{"formula": "wurtzite CoO(0001) with 5.7 bridging OH per nm² (a model of cobalt's native oxide)", "case": "H2 adsorbed on a full inhibitor layer of 3-hexyne (bound by hexyne + H* → C6H11*; 2.8 per nm²), 1.40 nm² cell", "xc": "transition-state theory on r²SCAN+rVV10", "remark": "this method missed its lab check on layers' densities and losses", "log10 of the pre-exponential factor for molecular desorption in s⁻¹ at 250 °C": 11.1, "base-10 logarithm of the rate constant for desorption of the intact molecule in s⁻¹ at 150 °C": 11.7, "base-10 logarithm of the rate constant for desorption of the intact molecule in s⁻¹ at 250 °C": 11.6, "base-10 logarithm of the rate constant for desorption of the intact molecule in s⁻¹ at 350 °C": 11.5, "base-10 logarithm of the rate constant for desorption of the intact molecule in s⁻¹ at 450 °C": 11.4}
{"formula": "Si(100)-(2×1), with one H on each dimer atom, carrying the product of Si-H* + MoCp2H2 → Si-MoH2(C5H5)* + CpH", "case": "H2 adsorbed, A = 1.18 nm² per cell", "xc": "transition-state theory on r²SCAN+rVV10", "remark": "not checked against measurements; the precursor's own reaction is doubtful", "log10 of the pre-exponential factor for molecular desorption in s⁻¹ at 250 °C": 11.2, "base-10 logarithm of the rate constant for desorption of the intact molecule in s⁻¹ at 150 °C": 11.9, "base-10 logarithm of the rate constant for desorption of the intact molecule in s⁻¹ at 250 °C": 11.8, "base-10 logarithm of the rate constant for desorption of the intact molecule in s⁻¹ at 350 °C": 11.7, "base-10 logarithm of the rate constant for desorption of the intact molecule in s⁻¹ at 450 °C": 11.6}
{"formula": "clean W(110)", "case": "trimethylaluminium adsorbed on a full inhibitor layer of aniline (bound by aniline → C6H6N* + ½ H2; 2.7 per nm²), A = 1.48 nm² per cell", "xc": "transition-state theory on r²SCAN+rVV10", "remark": "not checked against measurements; with estimated vibrations", "log10 of the pre-exponential factor for molecular desorption in s⁻¹ at 250 °C": 19.3}
{"formula": "amorphous WO3 with 4.1 OH per nm² (a model of tungsten's native oxide), carrying the product of O-H* + Ru(C6H6)(chd) → O-Ru(C6H6)(chd·H)*", "case": "H2 adsorbed, A = 1.46 nm² per cell", "xc": "transition-state theory on r²SCAN+rVV10", "remark": "not checked against measurements; one patch of a glass that a learned potential made", "log10 of the pre-exponential factor for molecular desorption in s⁻¹ at 250 °C": 12.1, "base-10 logarithm of the rate constant for desorption of the intact molecule in s⁻¹ at 150 °C": 12.2, "base-10 logarithm of the rate constant for desorption of the intact molecule in s⁻¹ at 250 °C": 12.2, "base-10 logarithm of the rate constant for desorption of the intact molecule in s⁻¹ at 350 °C": 12.2, "base-10 logarithm of the rate constant for desorption of the intact molecule in s⁻¹ at 450 °C": 12.1}